First-principles data

| Crystal | Symmetry | System | Method | Remark | ¹⁷O Fermi contact term [MHz] | Axial component of the ¹⁷O hyperfine tensor, (A∥ − A_iso)/2 [MHz] |
|---|---|---|---|---|---|---|
| monoclinic HfO2 | P21/c | Ta on Hf's site next to interstitial N, charge +1, spin 1/2, about C1 symmetry, nucleus: O with 2 Hf at 2.07 Å and 1 Ta at 2.09 Å, 2.61 Å from the atom with the most spin | r2SCAN on HSE06 geometries | this charge is never the stable one; in a test radical the isotropic part was over 25% off the all-electron value | -9.23 | -5.18 |